Computed values

Ca2Bi2O7 [Imma], bismuth-site molybdenum (MoBi) (site 2 of 2), 1/8 substitution by r2SCAN+rVV10 (remark: doubtful: it includes the strain energy of another functional's geometry) → ΔE_sub -4.60 eV